{"compound": "BaPdSb", "space_group": "P63/mmc", "method": "r2SCAN meta-GGA", "heat of formation [eV per atom]": -1.03}
{"compound": "HoLuPt", "space_group": "P-62m", "method": "DFT (PBE)", "heat of formation [eV per atom]": -0.92}